Simulation summary

* reidite (ZrSiO₄): r2SCAN bulk modulus 246 GPa; vs expt.: ZrSiO4 (zircon, I41/amd): bulk modulus 227 GPa (single crystal, 298 K, assumed K' of 6.5; data considered anomalous, high-pressure X-ray diffraction)
* BaLu₂Te₄ in No. 62, (001)-oriented surface: r2SCAN surface energy 0.53 J/m²
* BaCu₂SnSe₄ in No. 40: an optimally tuned hybrid (PBE-based) tuned share of exact exchange at short range 31.9 %, spread of the Wannier function that it's tuned on 2.67 Å²
* Cd₂ZnTe₃ in No. 9: strained cells' levels (r2SCAN, without spin-orbit coupling) electrons' deformation potential 5.9 eV
* Zr₃AlN in No. 63: r2SCAN, with independent particles film's extinction coefficient k at 365 nm 2.37, film's refractive index n at 365 nm 2.51
* SnW₂O₈ in No. 13: HSE06 lattice thermal conductivity in its best direction at 300 K by the Boltzmann equation in HSE06 10.68 W/(m K), rise in the lattice thermal conductivity in HSE06 at 300 K with one isotope of each element 0.57 %
* Pb2B2O5 in P21/c: r2SCAN+rVV10 magnetic moment 0.00 μB per atom
* Sr₂P₂Se₆ in No. 14, (100)-oriented surface: r2SCAN+rVV10 surface energy 0.35 J/m²
* ScPaSe₄ in No. 166: r2SCANh formation energy -1.58 eV per atom
* Gd₂CoSn₆ in No. 65: r2SCAN shear modulus 43 GPa, Young's modulus 107 GPa
* ZrRu3C in Pm-3m: isotropic Eliashberg theory in r2SCAN superconducting temperature by isotropic Eliashberg theory 0.0 K
* ordered Mg₀.₂₅Cd₀.₅Zn₀.₂₅Te in No. 121: r2SCAN formation energy -0.68 eV per atom
* Y₄BiTe₃ in No. 221: LDA repulsion by spin fluctuations μₛ 0.08
* WSeS in P-3m1: r2SCAN+rVV10 density 8.43 g/cm³, energy above competing phases 11 meV/atom, cohesive energy 5.48 eV/atom
* HoFeCo in No. 74, (101)-oriented surface: r2SCAN work function 2.81 eV
* DyAlO₃ perovskite: HSE06 (remark: 4f levels left out) computed least direct gap 7.46 eV
* Mg₃WO₆ in No. 148: r2SCAN+U formation energy -2.75 eV per atom
* LaPtIn in No. 189: r2SCAN density 10.35 g/cm³, energy above competing phases -62 meV/atom, cohesive energy 5.11 eV/atom, states at Fermi level 0.79 per eV per atom
* Hf3Zr in P63/mmc: r2SCAN formation energy 0.01 eV per atom
* Ba₃Sb₂S₇ in No. 15: r2SCAN+rVV10 formation energy -1.47 eV per atom
* Mg₃MoO₆ in No. 146: an independent-particle absorption spectrum (r2SCAN, shifted to HSE06's gap) computed height of the onset of absorption above the band gap 0.17 eV
* SnS2 in P21/c: HSE06+D3 formation energy -0.37 eV per atom; vs expt.: SnS2 (P-3m1): formation enthalpy -154 kJ/mol, or -0.532 eV/atom (298 K)
* Mg₆GaGe₂ in No. 71: r2SCAN volume 21.7 Å³ per atom
* ZrFe₃Si₂ in No. 12: r2SCAN formation energy -0.46 eV per atom